DFT results

optB88-vdW//rev-vdW-DF2 predicts that the reaction Ru(cymene)(tmm)* → Ru(tmm)* + cymene* on Ru(0001) precovered with 7.5 O per nm² (1.59 nm² cell, cymene: p-cymene, tmm: trimethylenemethane) (remark: the same calculation in rev-vdW-DF2 missed its lab check on clean surfaces' barriers; the path may rise further; any barrier to entering the layer is left out; only an estimate, as no saddle converged) has a transition-state level on the energy profile, with the gas-phase reactant as zero of -0.10 eV.
DD-PBE0 gives interstitial O in amorphous In-Ga-Zn oxide (In:Ga:Zn = 2:1:1) (at a site where it rests at charge 0 as a peroxide ion, with O bonded to In at 2.25 Å, In at 2.34 Å, and O bonded to In at 2.23 Å, In at 2.29 Å, In at 2.30 Å) (remark: a learned potential made the glass; not checked against measurements, and a related check on crystals missed; a single hole may be bound too weakly; one site in one model; includes a lasting rearrangement of the glass) a (−1/−2) charge transition level below the CBM of 1.69 eV and a (−1/−2) charge transition level above the VBM of 1.28 eV.